DFT results

[PBEsol on HSE06 geometries] monoclinic HfO2 (space group P21/c), Os on Hf's site, charge 0, spin 1, about C1 symmetry, nucleus: O with 1 Os at 1.98 Å and 2 Hf at 2.07 to 2.09 Å, 1.98 Å from the atom with the most spin: isotropic ¹⁷O hyperfine coupling a = -2.05 MHz, axial ¹⁷O hyperfine coupling b (A∥ = a + 2b) = -4.15 MHz, quadrupole coupling eQVzz/h of ¹⁷O = -3.95 MHz, net spin on the atom (in its Voronoi cell) = 0.057 electrons
[r²SCAN on HSE06 geometries] α-Al2O3, Ca–Zn complex (Ca_Al–Zn_Al), charge -1, spin 1/2, about C1 symmetry, nucleus: O with 3 Al at 1.85 to 1.97 Å, with the most spin (remark: in a test radical the isotropic part was over 25% off the all-electron value): isotropic ¹⁷O hyperfine coupling a = -83.5 MHz, axial ¹⁷O hyperfine coupling b (A∥ = a + 2b) = -73.7 MHz
[hybrid DFT (HSE06)] monoclinic O2Zr (space group P21/c), Al–vacancy complex (Al_Zr–V_O), charge 0, spin 1/2, on the O site with 3 Zr at a mean 2.09 Å, about C1 symmetry, nucleus: O with 3 Zr at 2.05 to 2.15 Å, 4.55 Å from the atom with the most spin: isotropic ¹⁷O hyperfine coupling a = -6.06 MHz, axial ¹⁷O hyperfine coupling b (A∥ = a + 2b) = -3.51 MHz, quadrupole coupling eQVzz/h of ¹⁷O = 1.90 MHz, field-gradient asymmetry η = 0.23, net spin on the atom (in its Voronoi cell) = 0.048 electrons, net s spin on the atom (in its PAW sphere) = 0.001 electrons